MgZnO2 (Pmc2₁) with 12.5% Ce substitution for Zn (2.6×10²¹ cm⁻³), ordered alloy, neutral dopants in a periodic supercell, undoped r2SCAN lattice parameters, without SOC / LAK on r2SCAN geometries (remark: not checked against measurements) / ΔE_VBM (doped minus undoped, host cores aligned): -0.125 eV / VBM spectral weight: 84 % / percentage contribution of cerium to the valence band maximum (VBM): 0.2 % / difference in valence band edge energy between spin channels (minority minus majority): 0.004 eV / doping-induced conduction band edge shift (aligned at the host cores): 0.121 eV / fraction of spectral weight preserved at the conduction band edge: 83 %
Si3Ge (P-4m2) with N on 3.12% of the Ge sites (3.8×10²⁰ cm⁻³), ordered alloy, periodic array of neutral dopants, at the undoped r2SCAN lattice, site symmetry m, no spin-orbit coupling / r2SCAN (remark: not checked against measurements; another form is close in energy, and other methods may prefer it) / ΔE_VBM (doped minus undoped, host cores aligned): -0.020 eV / VBM spectral weight: 93 % / percentage contribution of nitrogen to the valence band maximum (VBM): 1.0 % / difference in valence band edge energy between spin channels (minority minus majority): -0.006 eV
Sc-doped InP (F-43m, 6.1×10²⁰ cm⁻³, 3.12% of In sites substituted), periodically repeated neutral impurity, at the pure host's r2SCAN+rVV10 lattice constants, SOC not included / LAK on r2SCAN geometries (remark: not checked against measurements) / ΔE_VBM (doped minus undoped, host cores aligned): -0.065 eV / VBM spectral weight: 96 % / percentage contribution of scandium to the valence band maximum (VBM): 2.3 % / doping-induced conduction band edge shift (aligned at the host cores): 0.057 eV / fraction of spectral weight preserved at the conduction band edge: 96 % / Sc contribution to the conduction band minimum: 0.2 %
2H-stacked MoSe2 (P63/mmc) in which antimony substitutes for 1% of the selenium atoms (impurity density 3.2×10²⁰ cm⁻³), bulk layered compound, periodic impurities in the neutral charge state, lattice vectors from r2SCAN+rVV10 before doping, SOC off / r2SCAN on r2SCAN+rVV10 geometries (remark: not checked against measurements) / ΔE_VBM (doped minus undoped, host cores aligned): 0.035 eV / VBM spectral weight: 97 % / percentage contribution of antimony to the valence band maximum (VBM): 1.9 % / doping-induced conduction band edge shift (aligned at the host cores): 0.009 eV / fraction of spectral weight preserved at the conduction band edge: 99 % / Sb contribution to the conduction band minimum: 0.2 %
Be-substituted GaAlAs2 (P-4m2, 12.5% of the Al sublattice, dopant concentration 1.4×10²¹ cm⁻³), ordered alloy, neutral dopants in a periodic supercell, undoped r2SCAN lattice parameters, without SOC / HSE06 on r2SCAN geometries (remark: not checked against measurements) / ΔE_VBM (doped minus undoped, host cores aligned): 0.157 eV / VBM spectral weight: 99 % / percentage contribution of beryllium to the valence band maximum (VBM): 1.3 % / doping-induced conduction band edge shift (aligned at the host cores): 0.061 eV / fraction of spectral weight preserved at the conduction band edge: 100 % / Be contribution to the conduction band minimum: 0.7 %
C-substituted GaAlAs2 (P-4m2, 12.5% of the Ga sublattice, dopant concentration 1.4×10²¹ cm⁻³), ordered alloy, neutral dopants in a periodic supercell, undoped r2SCAN lattice parameters, without SOC / LAK on r2SCAN geometries (remark: not checked against measurements; its carriers are neither clearly free nor bound) / ΔE_VBM (doped minus undoped, host cores aligned): -0.015 eV / VBM spectral weight: 93 % / percentage contribution of carbon to the valence band maximum (VBM): 1.0 % / difference in valence band edge energy between spin channels (minority minus majority): 0.025 eV
ZnO (P63mc) with P on 1.39% of the Zn sites (5.9×10²⁰ cm⁻³), periodic array of neutral dopants, at the undoped r2SCAN lattice, site symmetry 3m, no spin-orbit coupling / r2SCAN (remark: not checked against measurements) / ΔE_VBM (doped minus undoped, host cores aligned): 0.014 eV / VBM spectral weight: 88 % / percentage contribution of phosphorus to the valence band maximum (VBM): 0.0 % / doping-induced conduction band edge shift (aligned at the host cores): -0.094 eV / fraction of spectral weight preserved at the conduction band edge: 96 % / P contribution to the conduction band minimum: 0.6 %
β-Ga2O3 (C2/m) with substitutional As_Ga at a concentration of 1.6×10²¹ cm⁻³ (4.17% of Ga sites), charge-neutral periodic doping, site bonded to 6 oxygen atoms, cell fixed to the undoped r2SCAN lattice, dopant site symmetry m, no spin-orbit interaction / r2SCAN (remark: not checked against measurements; another form is close in energy, and other methods may prefer it) / ΔE_VBM (doped minus undoped, host cores aligned): -0.037 eV / VBM spectral weight: 94 % / percentage contribution of arsenic to the valence band maximum (VBM): 0.0 %
Be-doped SiGe (F-43m, 3.7×10²⁰ cm⁻³, 1.56% of Si sites substituted), ordered alloy, neutral dopants in a periodic supercell, undoped r2SCAN lattice parameters, without SOC / LAK on r2SCAN geometries (remark: not checked against measurements) / ΔE_VBM (doped minus undoped, host cores aligned): 0.128 eV / VBM spectral weight: 91 % / percentage contribution of beryllium to the valence band maximum (VBM): 2.8 % / doping-induced conduction band edge shift (aligned at the host cores): 0.048 eV / fraction of spectral weight preserved at the conduction band edge: 99 % / Be contribution to the conduction band minimum: 0.2 %
heavily Se-doped InN (P6₃mc) at a doping level of 4.5×10²⁰ cm⁻³ (1.39% of N replaced), periodically repeated neutral dopants, lattice constants fixed at the undoped r2SCAN values, no SOC / TASK on r2SCAN geometries (remark: not checked against measurements) / ΔE_VBM (doped minus undoped, host cores aligned): -0.019 eV / VBM spectral weight: 99 % / percentage contribution of selenium to the valence band maximum (VBM): 0.4 % / doping-induced conduction band edge shift (aligned at the host cores): -0.018 eV / fraction of spectral weight preserved at the conduction band edge: 99 % / Se contribution to the conduction band minimum: 0.4 %
SiC (polytype 4H, P63mc) with 7.6×10²⁰ cm⁻³ of S impurities at 1.56% occupancy of the Si sublattice, q = 0 dopants repeated periodically, hexagonal site bonded to 4 C, r2SCAN lattice constants of the undoped host, Cₛ site symmetry, spin-orbit omitted / LAK on r2SCAN geometries (remark: not checked against measurements; another form is close in energy, and other methods may prefer it) / ΔE_VBM (doped minus undoped, host cores aligned): 0.043 eV / VBM spectral weight: 86 % / percentage contribution of sulfur to the valence band maximum (VBM): 3.9 % / doping-induced conduction band edge shift (aligned at the host cores): 0.001 eV / fraction of spectral weight preserved at the conduction band edge: 69 % / S contribution to the conduction band minimum: 2.2 %
I-doped ZnTe (F-43m, 2.8×10²⁰ cm⁻³, 1.56% of Te sites substituted), periodically repeated neutral impurity, at the pure host's r2SCAN+rVV10 lattice constants, SOC not included / r2SCAN (remark: not checked against measurements) / ΔE_VBM (doped minus undoped, host cores aligned): -0.026 eV / VBM spectral weight: 98 % / percentage contribution of iodine to the valence band maximum (VBM): 0.4 % / doping-induced conduction band edge shift (aligned at the host cores): -0.041 eV / fraction of spectral weight preserved at the conduction band edge: 98 % / I contribution to the conduction band minimum: 1.0 %
cubic SrTiO3 (Pm-3m) with Hf on 6.25% of the Ti sites (1.0×10²¹ cm⁻³), periodic array of neutral dopants, at the undoped r2SCAN lattice, no spin-orbit coupling / LAK on r2SCAN geometries (remark: not checked against measurements; forms that distort the whole host were lower) / ΔE_VBM (doped minus undoped, host cores aligned): -0.023 eV / VBM spectral weight: 100 % / percentage contribution of hafnium to the valence band maximum (VBM): 0.0 % / doping-induced conduction band edge shift (aligned at the host cores): 0.041 eV / fraction of spectral weight preserved at the conduction band edge: 86 % / Hf contribution to the conduction band minimum: 0.5 %
Ti-doped Ge (Fd-3m, 3.4×10²⁰ cm⁻³, 0.781 at.% substitutional Ti), neutral dopants in a periodic supercell, undoped r2SCAN lattice parameters, without SOC, CBM taken at L / TASK on r2SCAN geometries (remark: not checked against measurements) / ΔE_VBM (doped minus undoped, host cores aligned): -0.075 eV / VBM spectral weight: 93 % / percentage contribution of titanium to the valence band maximum (VBM): 4.1 % / doping-induced conduction band edge shift (aligned at the host cores): 0.032 eV / fraction of spectral weight preserved at the conduction band edge: 94 % / Ti contribution to the conduction band minimum: 0.2 %
InGaZnO4 (space group R3m) with 1% H substitution on the O sublattice (4.9×10²⁰ cm⁻³), layered host with Ga and Zn in separate planes, neutral periodic dopants, site surrounded by 1 Ga and 3 Zn, undoped r2SCAN lattice kept, no SOC / LAK on r2SCAN geometries (remark: not checked against measurements) / ΔE_VBM (doped minus undoped, host cores aligned): -0.026 eV / VBM spectral weight: 88 % / percentage contribution of hydrogen to the valence band maximum (VBM): 0.0 % / doping-induced conduction band edge shift (aligned at the host cores): 0.058 eV / fraction of spectral weight preserved at the conduction band edge: 97 % / H contribution to the conduction band minimum: 0.8 %
Zn-doped GaSb (F-43m, 5.5×10²⁰ cm⁻³, 3.12% of Ga sites substituted), periodically repeated neutral impurity, at the pure host's r2SCAN+rVV10 lattice constants, SOC not included / TASK on r2SCAN geometries (remark: not checked against measurements) / ΔE_VBM (doped minus undoped, host cores aligned): 0.074 eV / VBM spectral weight: 99 % / percentage contribution of zinc to the valence band maximum (VBM): 1.2 % / doping-induced conduction band edge shift (aligned at the host cores): 0.078 eV / fraction of spectral weight preserved at the conduction band edge: 98 % / Zn contribution to the conduction band minimum: 0.4 %
substitutionally doped 2H-MoSe2 (P63/mmc, F on Se, site fraction 6.25%, N_F = 2.0×10²¹ cm⁻³), bulk layered crystal, periodic neutral dopants, undoped r2SCAN+rVV10 lattice, site symmetry m, no SOC / r2SCAN on r2SCAN+rVV10 geometries (remark: not checked against measurements; another form is close in energy, and other methods may prefer it) / ΔE_VBM (doped minus undoped, host cores aligned): -0.033 eV / VBM spectral weight: 95 % / percentage contribution of fluorine to the valence band maximum (VBM): 0.6 % / difference in valence band edge energy between spin channels (minority minus majority): 0.048 eV / doping-induced conduction band edge shift (aligned at the host cores): -0.003 eV / fraction of spectral weight preserved at the conduction band edge: 64 %
AlAs (F-43m) with Ge on 6.25% of the Al sites (1.4×10²¹ cm⁻³), periodic array of neutral dopants, at the undoped r2SCAN lattice, no spin-orbit coupling / TASK on r2SCAN geometries (remark: not checked against measurements) / ΔE_VBM (doped minus undoped, host cores aligned): -0.028 eV / VBM spectral weight: 99 % / percentage contribution of germanium to the valence band maximum (VBM): 1.3 % / difference in valence band edge energy between spin channels (minority minus majority): 0.036 eV / doping-induced conduction band edge shift (aligned at the host cores): -0.049 eV / fraction of spectral weight preserved at the conduction band edge: 98 %
crystalline GaAlAs2 (P-4m2) with 3.4×10²⁰ cm⁻³ of Te impurities at 1.56% As-site occupancy, ordered alloy, neutral dopants in a periodic supercell, undoped r2SCAN lattice parameters, without SOC / LAK on r2SCAN geometries (remark: not checked against measurements) / ΔE_VBM (doped minus undoped, host cores aligned): -0.025 eV / VBM spectral weight: 99 % / percentage contribution of tellurium to the valence band maximum (VBM): 1.1 % / doping-induced conduction band edge shift (aligned at the host cores): -0.029 eV / fraction of spectral weight preserved at the conduction band edge: 99 % / Te contribution to the conduction band minimum: 1.1 %
MgZnO2 (Pmc21) with Al on 6.25% of the Mg sites (1.3×10²¹ cm⁻³), ordered alloy, periodic array of neutral dopants, at the undoped r2SCAN lattice, no spin-orbit coupling / LAK on r2SCAN geometries (remark: not checked against measurements) / ΔE_VBM (doped minus undoped, host cores aligned): -0.050 eV / VBM spectral weight: 94 % / percentage contribution of aluminum to the valence band maximum (VBM): 0.1 % / doping-induced conduction band edge shift (aligned at the host cores): -0.090 eV / fraction of spectral weight preserved at the conduction band edge: 99 % / Al contribution to the conduction band minimum: 1.3 %
Zn2SnO4 (P4122) containing 7.7×10²⁰ cm⁻³ substitutional Al on Zn sites (3.12% site fraction), ordered array of neutral impurities, 6 nearest-neighbor O, pure host's r2SCAN lattice, spin-orbit coupling neglected / LAK on r2SCAN geometries (remark: not checked against measurements) / ΔE_VBM (doped minus undoped, host cores aligned): -0.016 eV / VBM spectral weight: 90 % / percentage contribution of aluminum to the valence band maximum (VBM): 0.0 % / doping-induced conduction band edge shift (aligned at the host cores): -0.047 eV / fraction of spectral weight preserved at the conduction band edge: 100 % / Al contribution to the conduction band minimum: 0.5 %
crystalline InAlP2 (P-4m2) with 6.8×10²⁰ cm⁻³ of Mg impurities at 6.25% In-site occupancy, ordered alloy, neutral dopants in a periodic supercell, undoped r2SCAN lattice parameters, without SOC / HSE06 on r2SCAN geometries (remark: not checked against measurements) / ΔE_VBM (doped minus undoped, host cores aligned): 0.074 eV / VBM spectral weight: 98 % / percentage contribution of magnesium to the valence band maximum (VBM): 0.4 % / doping-induced conduction band edge shift (aligned at the host cores): 0.058 eV / fraction of spectral weight preserved at the conduction band edge: 99 % / Mg contribution to the conduction band minimum: 0.5 %
S-doped BP (F-43m, 6.7×10²⁰ cm⁻³, 1.56% of P sites substituted), periodically repeated neutral dopants, lattice constants fixed at the undoped r2SCAN values, no SOC / TASK on r2SCAN geometries (remark: not checked against measurements) / ΔE_VBM (doped minus undoped, host cores aligned): -0.042 eV / VBM spectral weight: 99 % / percentage contribution of sulfur to the valence band maximum (VBM): 0.5 % / doping-induced conduction band edge shift (aligned at the host cores): -0.062 eV / fraction of spectral weight preserved at the conduction band edge: 98 % / S contribution to the conduction band minimum: 2.6 %
Zn2SnO4 (P4122) containing 7.7×10²⁰ cm⁻³ substitutional Ga on Zn sites (3.12% site fraction), neutral dopants periodically arranged on sites of symmetry 2 with 6-fold oxygen coordination, undoped lattice constants from r2SCAN, SOC omitted / LAK on r2SCAN geometries (remark: not checked against measurements; another form is close in energy, and other methods may prefer it) / ΔE_VBM (doped minus undoped, host cores aligned): -0.021 eV / VBM spectral weight: 92 % / percentage contribution of gallium to the valence band maximum (VBM): 0.0 % / doping-induced conduction band edge shift (aligned at the host cores): -0.069 eV / fraction of spectral weight preserved at the conduction band edge: 99 % / Ga contribution to the conduction band minimum: 1.4 %